DFT results

| crystal | space group | case | experiment | functional | result |
|---|---|---|---|---|---|
| tetragonal Pd$_{2}$CuAg$_{5}$ | I4mm, tetragonal | no spin | - | r2SCAN meta-GGA | mass per unit volume 10.64 g cm⁻³; cohesive energy 3.35 eV per atom; D(E$_{F}$) 0.283 per eV per atom |
| LaTh3N5 | Cm | - | - | r2SCAN meta-GGA | mass per unit volume 8.72 g cm⁻³; energy relative to competing phases 49 meV per atom; cohesive energy 6.79 eV per atom |
| CsPO3 | Pnma | - | - | r2SCAN meta-GGA | mass per unit volume 3.55 g cm⁻³; energy relative to competing phases 13 meV per atom; cohesive energy 4.96 eV per atom |
| tetragonal CsW$_{2}$As$_{2}$ | I4/mmm, tetragonal | - | - | r2SCAN meta-GGA | mass per unit volume 8.83 g cm⁻³; cohesive energy 4.70 eV per atom; D(E$_{F}$) 0.11 per eV per atom |
| rhombohedral YAcSe$_{2}$ | R$\bar{3}$m, rhombohedral | - | - | r2SCAN meta-GGA | mass per unit volume 7.14 g cm⁻³; energy relative to competing phases 10 meV per atom; cohesive energy 5.24 eV per atom; D(E$_{F}$) 0.42 per eV per atom |
| monoclinic RbKBi$_{2}$O$_{6}$ | C2, monoclinic | - | - | r2SCAN meta-GGA | mass per unit volume 5.80 g cm⁻³; energy relative to competing phases 62 meV per atom; cohesive energy 3.54 eV per atom |
| orthorhombic mercury(II) sulfate | Pmn2$_{1}$, orthorhombic | - | density 6.47 g/cm³ (rhombic, 293 K) | r2SCAN+rVV10 | mass per unit volume 6.53 g cm⁻³; energy relative to competing phases -80 meV per atom; cohesive energy 3.73 eV per atom |
| Sc2CSe | P63/mmc | - | - | r2SCAN meta-GGA | mass per unit volume 4.59 g cm⁻³; energy relative to competing phases -68 meV per atom; cohesive energy 5.94 eV per atom; D(E$_{F}$) 0.05 per eV per atom |